DFT results

With r²SCAN, we obtain for In substituting for Mg in CaMgGa2 (Fm-3m) (1 in 8) a unit cell dimension a of 6.979 Å, an average of the 8 shortest interatomic distances from the doping site of 3.051 Å and an atomic volume change ΔΩ/Ω<sub>0</sub> of 0.450 %. Calculations on RuTi<sub>2</sub> (Fmmm) with GGA-PBEsol yield a DOS within ~0.4 eV of E<sub>F</sub> of 1.001 states/eV per atom. With HSE, we obtain for GaBNP (P3m1) a unit cell dimension a of 3.183 Å, a c-axis lattice parameter of 5.353 Å, a crystal density of 4.436 g cm⁻³, an average nearest-neighbour interatomic distance of 1.773 Å and a shortest interatomic distance of 1.576 Å. With PET-OMat-S (machine-learned potential), we obtain for a (11-20)-oriented surface of Cd<sub>3</sub>MgSTe<sub>3</sub> (R3m) (film thickness 4.5 Å) a γ<sub>surf</sub> of 0.18 J/m2. Calculations on Pt4Bi3SbAs4 (R3) with r²SCAN yield a DOS within ~0.4 eV of E<sub>F</sub> of 0.190 states/eV per atom and an energy relative to the composition-weighted average of PtSbAs and PtBiAs in their P213 forms of 5.586 meV/atom. With HSE, we obtain for a (100)-oriented surface of Ga<sub>2</sub>Pt<sub>7</sub>Ba<sub>3</sub> (C2/m) (film thickness 9.2 Å) (remark: doubtful: it includes the strain energy of another functional's geometry) a γ<sub>surf</sub> of 1.03 J/m2. With BLYP, we obtain for Cd<sub>2</sub>BeMgTe<sub>4</sub> (Cm) (remark: doubtful: it includes the strain energy of another functional's geometry) a ΔE<sub>f</sub> of -0.58 eV/atom. Calculations on a germanium-on-aluminum substitution in AlLi<sub>5</sub>S<sub>4</sub> (P2<sub>1</sub>/m) (site fraction 1/4) with r2SCAN+D3(BJ)-ATM yield a total magnetization of the cell of 1 μ_B and a largest local magnetic moment (spin contribution) of 0.201 μ_B. Calculations on an arsenic-on-gold substitution (4-fold site) in Au<sub>3</sub>Ni<sub>3</sub>Te<sub>8</sub> (R-3m) (site fraction 1/6) with PET-OMat-S (machine-learned potential) yield a substitutional energy of 0.60 eV. Calculations on a (110)-oriented surface of B27-TiB (film thickness 4.1 Å) with r²SCAN yield an average nearest-neighbour interatomic distance of 1.955 Å, a slab thickness between the outermost nuclei of 3.395 Å and a shortest interatomic distance of 1.710 Å. With r2SCAN+D3(BJ), we obtain for a sheet of In<sub>6</sub>TeS<sub>3</sub>Se<sub>2</sub> (Cm) (number of layers: 2) an average nearest-neighbour interatomic distance of 2.583 Å, a thickness d from the bottommost to the topmost atom of 14.13 Å and an average spacing between adjacent layers of 8.475 Å. With r2SCAN+rVV10, we obtain for the (001) surface of TaNi6Cu5 (P2/m) (6.1 Å film) a γ<sub>surf</sub> of 2.14 J/m2. With PET-OMat-S (machine-learned potential), we obtain for a neutral scandium-on-hafnium antisite in Hf<sub>2</sub>ScB<sub>6</sub> (P-31m) (27 atoms per supercell, pure elements as reference) a formation energy of 0.51 eV. With GGA-PBEsol, we obtain for a neutral Zn vacancy (site 1 of 3) in Cd2Zn3SSe4 (R3m) (30-atom cell, from the pure elements) (remark: doubtful) a formation energy of 3.22 eV. With HSE, we obtain for the (101) surface of Ti4CoGe3 (I4/mcm) (6.6 Å film) a DOS within ~0.2 eV of E<sub>F</sub> of 0.596 states/eV per atom. Calculations on a (100)-oriented surface of Au<sub>2</sub>RhY (I4/mmm) (film thickness 8.0 Å) with r2SCAN+SOC yield a DOS within ~0.2 eV of E<sub>F</sub> of 0.512 states/eV per atom.